Computed values

compound & space group & system & theory & remark & Bader charge of the Pb atom in charge state +1 [e] & Bader charge of the Pb atom in charge state -1 [e] \\
\hline
ordered In0.25Al0.75P & P-43m, no. 215 & point defect Pb_Al, chemically ordered alloy & r2SCAN meta-GGA & this charge state isn't settled & 0.77 & 0.68 \\